DFT results

[DFT-r2SCAN] Y9Co8Al7 (Pm): ρ = 5.31 g/cm3, formation energy ΔE_cp relative to the most competing phases = 41 meV atom⁻¹, E_coh = 4.48 eV per atom, DOS(E_F) = 0.51 per eV per atom
[DFT-r2SCAN] Ru3Ti2Zr (Cmmm, No. 65): ρ = 8.81 g/cm3, formation energy ΔE_cp relative to the most competing phases = 42 meV atom⁻¹, E_coh = 6.41 eV per atom, DOS(E_F) = 0.24 per eV per atom
[DFT-r2SCAN] Ir2OsTi2Ge2 (R3m, No. 160): ρ = 12.53 g/cm3, formation energy ΔE_cp relative to the most competing phases = -42 meV atom⁻¹, E_coh = 6.36 eV per atom
[DFT-r2SCAN] cesium aluminum tungstate (P-3m1, No. 164): ρ = 4.95 g/cm3, formation energy ΔE_cp relative to the most competing phases = 23 meV atom⁻¹, E_coh = 6.14 eV per atom
[DFT-r2SCAN] K4Nb6O13 (I4/mmm): ρ = 4.79 g/cm3, formation energy ΔE_cp relative to the most competing phases = 45 meV atom⁻¹, E_coh = 5.98 eV per atom, DOS(E_F) = 0.10 per eV per atom
[DFT-r2SCAN] SrTi8NbGa26AlO5 (I4mm): ρ = 6.68 g/cm3, formation energy ΔE_cp relative to the most competing phases = 91 meV atom⁻¹, E_coh = 4.14 eV per atom, DOS(E_F) = 0.27 per eV per atom
[DFT-r2SCAN] Cu21Pt8Mg14Ba2 (R3m, No. 160): ρ = 7.88 g/cm3, formation energy ΔE_cp relative to the most competing phases = 39 meV atom⁻¹, E_coh = 3.81 eV per atom, DOS(E_F) = 0.27 per eV per atom
[r²SCAN+rVV10] Dy2NH2 (P-3m1): ρ = 9.08 g/cm3, formation energy ΔE_cp relative to the most competing phases = 9 meV atom⁻¹, DOS(E_F) = 0.30 per eV per atom
[DFT-r2SCAN] MgZrNb2Al3 (P-6m2): ρ = 5.08 g/cm3, E_coh = 4.76 eV per atom, DOS(E_F) = 0.396 per eV per atom
[DFT-r2SCAN] enargite-type Cu3SbS4: ρ = 4.73 g/cm3, formation energy ΔE_cp relative to the most competing phases = 21 meV atom⁻¹, E_coh = 3.56 eV per atom [measured: Cu3SbS4 (famatinite, I-42m): density = 4.635 g/cm³ (300 K)]
[r²SCAN+U] CuYO2 (Pmmn, No. 59): ρ = 5.77 g/cm3, formation energy ΔE_cp relative to the most competing phases = 157 meV atom⁻¹
[DFT-r2SCAN] Ta19Hf6C21N6 (P-31m, No. 162): ρ = 13.37 g/cm3, formation energy ΔE_cp relative to the most competing phases = 76 meV atom⁻¹, E_coh = 8.13 eV per atom, DOS(E_F) = 0.24 per eV per atom